At the r²SCAN level, the MnP-type NiSi(010) / 4 atomic planes of bcc Mo(110) / MnP-type NiSi(010) junction (listed from the bottom up, matched at 3:13:3 surface cells, strained by up to 3.3%, each crystal's close-packed rows turned from the last one's by 1° then 1°) (remark: an idealized interface; a lower structure may exist) shows a net Bader charge per unit area on the bottom NiSi layer of -2.5 e/nm², a molybdenum net Bader charge per unit area of 5.0 e/nm² and an upper-NiSi net Bader charge per unit area of -2.5 e/nm².